Simulation summary

DFT-r2SCAN run on RbNbO3 (rubidium niobium oxide) (R3m, no. 160) finished: density ρ = 5.48 g/cm³, cohesive energy (E_coh) = 5.82 eV/atom
DFT-HSE06 run on RbCu2NbSe2S2 (P-4, no. 81) finished: theoretical VBM–CBM gap = 2.61 eV
DFT-r2SCAN run on HfTiCu intermetallic (P6_3/mmc, no. 194), (0001) slab finished: surface energy γ = 1.92 J m-2
DFT-r2SCAN run on CsZnAmS3 (cesium zinc americium sulfide) (Cmcm, no. 63) finished: theoretical VBM–CBM gap = 0.00 eV
DFT (LDA) run on Pt4Si (platinum silicide) (Cmmm, no. 65), (010) slab finished: surface energy γ = 1.96 J m-2
DFT-r2SCAN run on Nb2CS2 (Cmmm, no. 65) finished: net magnetization = 0.00 Bohr magnetons per atom
DFT-HSE06 run on Sr19O18(O2) (P4/nnc, no. 126) finished: theoretical lowest direct bandgap = 4.72 eV
SCAN run on Cu4Al4TeS7 (Pm, no. 6) finished: volume = 19.5 Å³ per atom
DFT-r2SCAN run on CsTaWO6 (cesium tantalum tungsten oxide) (P4_122, no. 91) finished: theoretical VBM–CBM gap = 3.47 eV [measured: CsTaWO6 (defect pyrochlore, Fd-3m): optical gap = 3.8 eV (powder, undoped)]
DFT-r2SCAN run on YHfOs4 intermetallic (P6_3mc, no. 186), (10-10) slab finished: surface energy γ = 2.56 J m-2
r2SCAN+rVV10 run on Sr6Mg2Sb2Te5 (P-3m1, no. 164) finished: density ρ = 4.62 g/cm³, formation energy ΔEcp relative to the most competing phases = 19 meV atom⁻¹, cohesive energy (E_coh) = 3.88 eV/atom
DFT-r2SCAN run on B20 CoSi (P213) finished: density ρ = 6.86 g/cm³, formation energy ΔEcp relative to the most competing phases = -105 meV atom⁻¹, cohesive energy (E_coh) = 5.18 eV/atom, DOS(EF) = 0.14 per eV per atom [measured: density = 6.6 g/cm³ (cubic)]